We ran PBEsol on beryllium-doped HfO$_2$ in the polar Pca2_1 phase, Be on 3.12% of cation sites with compensating V_O on 1.56% of O sites ((001) film at 0% biaxial strain, one quasi-random Hf31BeO63 cell, single domain, axis 1 the long one and 3 along the polarization as counted from fluorite) (remark: not checked against measurements) and found that its piezoelectric constant d33,f of a clamped film (along its normal) is -4.62 pm/V.